Calculations on an interstitial H atom adjacent to an interstitial H atom in monoclinic HfO2 (net spin 0 μB at charge +2 and 1 μB at charge +1) with DFT-HSE06 (remark: one charge is never the lowest (negative U); the pair isn't bound at some charges; the host also self-traps holes; such values missed their lab check) yield a spectral width of the emission at T = 0 K (h⁺ capture, initial q = +1) of 0.54 eV.